DFT results

HfPt2S3Se3 (Cm) by rVV10 (remark: doubtful) => hole effective mass (harmonic mean over directions) 0.422 mₑ
cubic Ca<sub>2</sub>BrF<sub>3</sub> (Pn-3m) by PET-MAD-S 1.6 (machine-learned potential) => volume 18.4 Å^3/atom
orthorhombic V<sub>4</sub>NiPd (Cmmm), +3% biaxial strain in the (001) plane, other dimensions held by r²SCAN (remark: without LO-TO splitting) => highest phonon wavenumber at q = 0 (without LO–TO splitting) 277 cm-1
CdMg3SeTe3 (Amm2) by GGA-PBEsol => enthalpy of formation -0.77 eV/atom
Ti2C (R-3m) by PET-OMAD-S (machine-learned potential) (remark: without LO-TO splitting) => highest phonon wavenumber at q = 0 (without LO–TO splitting) 656 cm-1
tetragonal ordered Ca<sub>3</sub>Mg<sub>0.5</sub>Cd<sub>1.5</sub>In (I4mm) by SOGGA => density of electronic states g(E) within roughly 0.4 eV on either side of the Fermi level 0.588 states/eV per atom
Hg4ZnSe2Te3 (R3m) by Stillinger-Weber (force field) => incompressibility 48 GPa
NaPt2Se3 (R-3m) by SCAN => hole effective mass (harmonic mean over directions) 0.646 mₑ
rhombohedral YInSe<sub>2</sub> (R-3m) by r²SCAN => calculated band-gap energy 1.03 eV
PtPbS (Pca21) by GGA-PBEsol => volume 20.1 Å^3/atom
cinnabar CdTe (P3121), -1.2% biaxial strain in the (10-10) plane by r²SCAN => strain energy per atom 2.371 meV per atom, average in-plane stress (tensile positive) -0.921 GPa
monoclinic Ca<sub>3</sub>AlGa<sub>2</sub>Si<sub>2</sub>NbO<sub>14</sub> (C2), +1% uniaxial strain along [100], other dimensions held by sX-LDA => calculated band-gap energy 5.23 eV